First-principles data

At the HSE06 level, BaCa₂Br₆ [P3̄1m] shows a calculated least direct gap of 5.96 eV.
At the HSE06 level, LaPS [Pnma] shows a calculated least direct gap of 1.29 eV, a calculated band gap with spin-orbit coupling of 0.76 eV, a density of 4.86 g/cm³ and an energy above competing phases of -66 meV/atom.
At the r2SCANh level, YMoO3 [Pnma] shows a calculated least direct gap of 2.53 eV and a density of 6.38 g/cm³.
At the HSE06 level, spinel cadmium indium selenide shows a calculated least direct gap of 1.19 eV and a calculated band gap with spin-orbit coupling of 1.00 eV. Experimentally, CdIn2Se4 (phase not stated) has a band gap of 1.55 eV (298 K). Experimentally, CdIn2Se4 (β) has a smallest direct gap of 1.49 eV (300 K, unpolarized, absorption).